Calculated properties

Crystal  Symmetry  System  expt.  Functional  Remark  Result
Hf₂Au  -  film with its surfaces parallel to the (110) planes, ~9 Å thick, outermost Au replaced by Cd  -  DFT (PBE)  -  density of electronic states g(E) within roughly 0.2 eV on either side of the Fermi level 1.268 states/eV per atom
Ta2TiC3  Immm  -  -  DFT (PBEsol)  -  E_f -0.81 eV/atom
RuCuAl₄  P4/mmm, #123  neutral C in an interstitial position, 24-atom simulation cell  -  r2SCAN meta-GGA  -  largest atomic shift in the host crystal 0.200 Å
Cd4HgS5  R3m  -  -  PET-OMat-S+D3(BJ) (machine-learned potential)  -  single-crystal elastic constant C44 14.17 GPa
Co₂GeSi  P2₁, #4  -  -  PET-OMat-S (machine-learned potential)  -  cell volume per atom 11.7 Å³ per atom
RhCoNiAl₃  Immm, #71  -  -  PET-OMat-S (machine-learned potential)  -  G_Hill 51.83 GPa; Young's modulus E in the Hill approximation 141.1 GPa; νH 0.362; longitudinal acoustic velocity (polycrystalline average) 5.982 km s⁻¹; transverse elastic wave velocity in the polycrystal 2.784 km s⁻¹; elastic-constant Debye temperature TD 402.4 K
L12 Pt₃Ni  -  neutral Pt-on-Ni antisite defect, 32-atom supercell, Pt-rich conditions  -  SevenNet-l3i5 (machine-learned potential)  -  defect formation energy 0.14 eV
InCu3O2  R-3m  (0001) surface, 9.7 Å film  -  r2SCAN meta-GGA  -  valence band maximum below the vacuum level 4.49 eV
Mg₄SiGe  P4/mmm, #123  -  -  DFT (PBE)  -  G_Hill 42.44 GPa; Young's modulus E in the Hill approximation 100.3 GPa; mixing energy relative to Mg₂Si and Mg₂Ge in the Fm3̄m structure 0.194 meV/atom; νH 0.181; longitudinal acoustic velocity (polycrystalline average) 6.573 km s⁻¹; transverse elastic wave velocity in the polycrystal 4.100 km s⁻¹
MoWO₆  P1̄, #2  -  -  DFT (PBEsol)  -  D_calc 5.836 g/cm3; mean distance to the closest neighbouring atom 1.776 Å; unit-cell parameter a 5.218 Å; b-axis lattice constant 5.290 Å; unit-cell parameter c 7.749 Å; mean separation ⟨d⟩ between tungsten and its 6 closest neighbors 1.929 Å
HfO2  P42/nmc  (100) surface, 8.9 Å film  bulk HfO2 (phase not stated): smallest direct gap 5.9 eV  HSE03  -  calculated minimum vertical band gap 4.454 eV
ZrSSe  P3m1  -  ZrSSe (P-3m1): band gap 1.46 eV (single crystal, n-type, approximate)  SCAN  -  calculated band gap 0.75 eV
TaMo₂ (0 0 1) surface  Cmcm, #63  thickness t = 4.5 Å  -  MACE-MPA-0 (machine-learned potential)  -  E_surf 2.62 J/m²
Ta₂NbIr  Fm3̄m, #225  Ti substitutional on Nb, 1 out of 8  -  DFT (PBEsol)  -  ΔE_sub 0.16 eV
WSeTe  P63mc  sheet, 2 layers  -  rVV10  -  mean distance to the closest neighbouring atom 2.645 Å; geometric thickness (center to center of the outermost atoms) 10.40 Å; mean interlayer d-spacing 6.870 Å
semi-Heusler copper manganese antimonide  -  As substitutional on Sb, 1 out of 8  -  DFT (PBEsol)  not the ground state  unit-cell parameter a 5.943 Å; doped-site bond distance d_avg, averaged over the 4 nearest neighbours 2.485 Å; volume change per atom -1.511 %